DFT results

According to optB88-vdW//rev-vdW-DF2, the reaction Mo((CH3)3CN)(N(CH3)2)2* → Mo((CH3)3CN)(N(CH3)2)* + N(CH3)2* on Mo/Si-terminated tetragonal MoSi2(110) (remark: the same calculation in rev-vdW-DF2 missed its lab check) has an intrinsic activation energy of the surface step, from the adsorbed reactant of 0.60 eV.

According to r2SCAN+rVV10 with HSE06 band edges + a polaron self-interaction correction, As on Te's site in Mg3CdTe4 (space group P-43m) (an ordered alloy) (remark: such peaks were too low in GaN; this method missed its lab check on levels) has a luminescence peak if a centre of charge 0 captures an electron radiatively of 1.44 eV.

At the PBEsol on HSE06 geometries level, Bi on Ge's site next to a vacancy of Ge in diamond-cubic Ge (space group Fd-3m) (at the measured lattice, charge -2, spin 1/2, about Cs symmetry, nucleus: Ge with 3 Ge at 2.47 to 2.52 Å, with the most spin, mean of 2 alike) (remark: probably depends on the cell's size; sensitive to the k-mesh) shows an atomic spin population (Voronoi partitioning) of 0.110 electrons.

At the r2SCAN molecular dynamics level, one impact of a neutral 50 eV Ar atom on clean MgO(100) (incident along the normal, aimed at a point 0.1 Å from the highest Mg atom, on a line that passes 0.10 Å from Mg at the top and 0.09 Å from O 2.1 Å below the top, slab at 0 K, depths below the host's highest atom, negative above it) (remark: one trajectory, not a mean) shows an instantaneous projectile kinetic energy (t = 0.8 fs) of 50.03 eV, an instantaneous projectile kinetic energy (t = 5 fs) of 50.07 eV, an instantaneous projectile kinetic energy (t = 9.2 fs) of 50.03 eV, an instantaneous projectile kinetic energy (t = 13.4 fs) of 49.13 eV, an instantaneous projectile kinetic energy (t = 17.7 fs) of 38.20 eV and an instantaneous projectile kinetic energy (t = 20.8 fs) of 15.59 eV.

According to PBEsol on HSE06 geometries, the S<sub>O</sub>–Y<sub>Hf</sub> center in monoclinic HfO<sub>2</sub> (charge 0, spin 1/2, on the O site with 3 Hf at a mean 2.08 Å, about C1 symmetry, nucleus: Hf with 6 O at 2.07 to 2.19 Å and 1 S at 2.46 Å, 2.46 Å from the atom with the most spin) (remark: this charge is never the stable one) has an atomic spin population (Voronoi partitioning) of 0.002 electrons.

At the r2SCAN level, an O atom (bonded to 2 In and 2 Ga; to 1 In and 2 Ga without the defect; 3.38 Å from the defect) at an O vacancy (charge 0; the missing O was bonded to 2 In and 1 Zn; nearest metals In at 1.8 Å, Zn at 2.0 Å, In at 2.1 Å, In at 3.5 Å and Ga at 3.5 Å) in amorphous In-Ga-Zn-O (In:Ga:Zn = 4:2:3) (remark: such values missed their lab check; a learned potential made the glass) shows a NQCC C_Q for ¹⁷O of 3.04 MHz and a η<sub>Q</sub> of 0.77.

At the r2SCAN level, yttrium diffusing by the vacancy mechanism in TaC (space group #225) (on Ta's site, paired with a vacancy of Ta) (remark: this method missed its lab check) shows an E<sub>a</sub> for diffusion at constant c<sub>v</sub> of 5.37 eV.

At the r2SCAN+rVV10 level, the reaction Se-Se + H2 → Se-H + H-Se of one molecule with one Se-Se bond in a-As<sub>2</sub>Se<sub>3</sub> (at one 2.37 Å bond picked as typical, with the attacked Se bonded to 1 Se and 1 As, and the leaving Se to 1 Se and 1 As at an angle of 101° to the bond, before the molecule comes) (remark: a learned potential made the glass) shows a Bader effective charge of the Se being attacked of -0.18 e and a Bader charge of the leaving selenium of -0.18 e.

According to PBEsol on r2SCAN geometries, potassium diffusing by the vacancy mechanism in V<sub>2</sub>AlC (space group #194) (on Al's site, paired with a vacancy of Al) (remark: not checked against measurements; activation energies built on it missed their lab check) has an in-plane migration barrier, (001) plane of 1.23 eV and an energy of the highest solute–vacancy exchange transition state above the lowest-energy solute–vacancy pair of 1.23 eV.

At the rev-vdW-DF2 level, CH3OH adsorbed on Ru(10-15) precovered with 8.9 O per nm² (1.35 nm² cell) (remark: the search may have missed a lower arrangement of the layer) shows a smallest bond length between O of the adsorbate and Ru of the surface of 2.19 Å, a maximum C-H bond length within the adsorbate of 1.10 Å, a C–O bond length in the adsorbate of 1.45 Å and an O–H bond length in the adsorbate of 0.99 Å.

At the B3LYP-D4/C-PCM with no outer waters level, [Hf(HPO<sub>4</sub>)(OH)(H<sub>2</sub>O)<sub>4</sub>]⁺(aq) (pentagonal bipyramidal, singlet, ligand bound by 2 phosphoryl O, protonated at phosphoryl O; ligand, in any protonation state: phosphate) shows a Hf–O(phosphoryl) bond length of 2.154 Å, a length of the Hf–O(H) bond of 1.926 Å, a shortest bond distance between hafnium and an aqua ligand of 2.243 Å and a largest Hf–O<sub>w</sub> bond distance of 2.288 Å.

According to PBE0-D3(BJ)//ωB97X-D3(BJ), the reactant complex (RC) of the gas-phase abstraction reaction Sn(N(CH<sub>3</sub>)<sub>2</sub>)4 + OH → Sn(CH<sub>3</sub>NCH<sub>2</sub>)(N(CH<sub>3</sub>)<sub>2</sub>)3 + H<sub>2</sub>O (doublet) (remark: not checked against measurements) has an enthalpy minus the summed enthalpies of the isolated reactants, all at 298 K of -168.1 kJ mol⁻¹.

According to r2SCAN+rVV10, one Ne atom on free-standing graphene with a 16-atom hole (four rings, fused as in pyrene) whose 10 rim atoms are replaced by O (remark: r2SCAN+rVV10 missed its lab check on the few such cases measured) has an adsorption energy E<sub>ads</sub> in the physisorbed state (negative when bound) of -0.048 eV.

At the r2SCAN level, the recoil ejection of H from the surface of Si<sub>0.5</sub>Ge<sub>0.5</sub>(100) with Si–Ge dimers carrying OH on the Si and H on the Ge, the Si end alternating from side to side along the row (kick along the outward normal to the H atom, which has 1 H-Ge bond to the surface and lies 0.64 Å below the highest atom, 1.22 nm² cell at 0 K) (remark: Bader's method divides the host's own bonds unreliably) shows an average QTAIM charge of the Ge atoms directly bonded to it before the impulse of 0.19 e.

According to PBE0-D3(BJ)/SMD//B3LYP-D4 with 12 explicit outer waters, the aqueous equilibrium [Pt(NH2OH)(H2O)3]²⁺ ⇌ [Pt(NH2OH)(OH)(H2O)2]⁺ + H⁺ (ligand, in any protonation state: hydroxylamine) (remark: the same calculation in ωB97M-V/SMD missed its lab check; the method's mean absolute error on like measurements is 2.2 log units) has an acid dissociation exponent at 25 °C of 0.3.

According to rev-vdW-DF2, an ordered monolayer of the phosphonic acid C8H19O3P (R-PO(OH)2 → RPO3H* + H*, R = octyl, H* on a surface anion) on α-Al<sub>2</sub>O<sub>3</sub> (surface orientation (1-102), no adsorbates) (2.74 molecules per nm², 2 per cell) (remark: this kind of calculation missed its lab check; such tilts were far too large; protons moved, so the layer isn't quite the equation's product) has an average tail tilt angle from the surface normal of 60 °.

At the PBE0-D3(BJ)//ωB97X-D3(BJ) level, the gas-phase ligand exchange Pt(acac)2 + SiH(CH3)3 → PtH(acac) + Si(CH3)3(OC(CH3)(CHC(CH3)(O))) (acac: acetylacetonate) (remark: not checked against measurements) shows a TS enthalpy at 298 K relative to separated reactants (singlet pathway, step 2 of 2) of 50.0 kJ mol⁻¹.

At the HSE06 level, K adatom on a freestanding GaSe monolayer shows a ground-state charge for electron chemical potential at midgap of 1 e, a highest accessible stable charge state q of 1 e and a q<sub>min</sub> (stable charge states) of -1 e.

According to HSE06, extra O atom at an interstitial site near the amorphous Al<sub>2</sub>O<sub>3</sub>/amorphous InGaZn<sub>4</sub>O<sub>7</sub> interface (6.4 Å into the amorphous InGaZn4O7 from interface 2, bonded to 3 In at charge 0, bonded to 3 In at charge -2) (remark: one site in one model; a metastable level; the glass itself may hold the carrier; includes a wider rearrangement of the stack; not converged with the cell's size; its depth differs with its charge; this method missed its lab check) has a thermodynamic charge-state transition energy (-1/-2) measured from the valence band top of amorphous InGaZn<sub>4</sub>O<sub>7</sub> of 1.52 eV, a trap depth below the conduction band of amorphous InGaZn<sub>4</sub>O<sub>7</sub>, -1/-2 transition of 0.95 eV, a thermodynamic charge-state transition energy (-1/-2) measured from the valence band top of amorphous Al<sub>2</sub>O<sub>3</sub> of 1.69 eV and a trap depth below the conduction band of amorphous Al<sub>2</sub>O<sub>3</sub>, -1/-2 transition of 3.75 eV.

According to r2SCAN+rVV10, a zero-bias junction of FE Hf<sub>0.5</sub>Zr<sub>0.5</sub>O<sub>2</sub>(001) (Pca2_1) with Ti-terminated TiN(111) on both sides (8 cation planes thick, ordered alloy, rock-salt TiN strained to fit the film, abrupt single-domain model, polarization counted from cubic fluorite, with Ta in place of the metal of the electrode's first plane at its top interface, polarized away from the top interface, planes counted from the interface that the polarization points away from) (remark: not checked against measurements; the film became distorted at an interface) has a layer-averaged cation Bader charge (cation layer 1) of 2.30 e, a layer-averaged cation Bader charge (cation layer 2) of 2.66 e, a layer-averaged cation Bader charge (cation layer 3) of 2.67 e, a layer-averaged cation Bader charge (cation layer 4) of 2.67 e, a layer-averaged cation Bader charge (cation layer 5) of 2.67 e and a layer-averaged cation Bader charge (cation layer 6) of 2.64 e.

According to rev-vdW-DF2, the reaction Al(C2H5)3* → Al(C2H5)2* + C2H5* on Al/Ni-terminated NiAl(110) precovered with 2.4 acac per nm² (1.64 nm² cell, acac: acetylacetonate) has a d(Al–C) at the transition state for the bond being cleaved of 2.95 Å, a TS imaginary mode frequency with a frozen slab (absolute value) of 107 1/cm, a net Bader charge of the adsorbate at the transition state of -0.22 e and an E<sub>ZPE</sub>(TS) − E<sub>ZPE</sub>(IS) of 0.01 eV.

According to RPBE//rev-vdW-DF2, a CH<sub>3</sub>O adlayer on Al-terminated D0₂₃ ZrAl<sub>3</sub>(110) (1.47 nm² cell) (remark: not checked against measurements; the surface itself rearranges; at best metastable in rev-vdW-DF2; may be far too high, as forms that rebuild the surface were set aside) has a ΔE<sub>f</sub> per adsorbate at θ = 12.2 nm⁻² (ref. CH<sub>4</sub>(g), H<sub>2</sub>O(g), H<sub>2</sub>(g)) of 0.98 eV and a ΔE<sub>f</sub> per adsorbate at θ = 16.3 nm⁻² (ref. CH<sub>4</sub>(g), H<sub>2</sub>O(g), H<sub>2</sub>(g)) of 2.13 eV.

At the rev-vdW-DF2 level, SiH<sub>2</sub>Cl<sub>2</sub> adsorbed at the bare (110) facet of IrO<sub>2</sub> (coverage 0.83 per nm², intact) (remark: the thin slab distorts; at best metastable, as a reacted form is lower in r2SCAN+rVV10) shows a shortest Cl_ads–Ir_surf bond distance of 2.44 Å.

According to r2SCAN on HSE06 geometries, the C<sub>Si</sub>–S<sub>O</sub> center in alpha-quartz SiO<sub>2</sub> (space group #154) (charge -1, spin 1/2, about C1 symmetry, nucleus: O with 1 C at 1.36 Å and 1 Si at 1.63 Å, 1.36 Å from the atom with the most spin) (remark: a lower, rearranged state exists) has a ¹⁷O C<sub>Q</sub> of -9.09 MHz and an atomic spin population (Voronoi partitioning) of 0.088 electrons.